Calculated properties

an O vacancy with added 2 H near the interface of amorphous HfO2 on amorphous In3GaZn2O8, 0.5 Å into the amorphous In3GaZn2O8 from interface 1 by HSE06 (remark: one site in one model; not checked against measurements) → binding energy (positive if bound) relative to 2 separate atoms of interstitial H 6.3 Å into the amorphous In3GaZn2O8 (Fermi level at the CBM of amorphous In3GaZn2O8) -1.00 eV